* tetragonal MgCoB (#129): r²SCAN ΔEf -0.16 eV/atom